First-principles data

Y₂RhSi₃ (P6/mmm, No. 191)
functional: DFT (r2SCAN)
bulk modulus B: 111 GPa

ScHf₄S₈ (R3̄m, No. 166)
functional: DFT (r2SCAN)
bulk modulus B: 69 GPa

TiZn₂Al₅ (C2/m, No. 12)
functional: DFT (r2SCAN)
bulk modulus B: 81 GPa

Mg₅TiPd₆ (Cmmm, No. 65)
functional: DFT (r2SCAN)
bulk modulus B: 110 GPa

MgPt₃O₆ (Cmmm, No. 65)
functional: DFT (r2SCAN)
bulk modulus B: 212 GPa

Ba6RhAgAu2 (R3)
functional: DFT (r2SCAN)
bulk modulus B: 19 GPa

CaMo₂O₄ (Pnma, No. 62)
functional: r²SCAN+U
bulk modulus B: 167 GPa

Ca₂Rh₃PdAs₄ (P4̄m2, No. 115)
functional: DFT (r2SCAN)
bulk modulus B: 120 GPa

TiMo₄ (R3̄m, No. 166)
functional: DFT (r2SCAN)
bulk modulus B: 238 GPa

AgCuHgSiS₄ (I4̄, No. 82)
functional: DFT (r2SCAN)
bulk modulus B: 72 GPa

SmCuAl (P6̄2m, No. 189)
functional: DFT (r2SCAN)
bulk modulus B: 82 GPa

Ba₆BiSb₂As (P2₁/c, No. 14)
functional: r²SCAN+rVV10
bulk modulus B: 24 GPa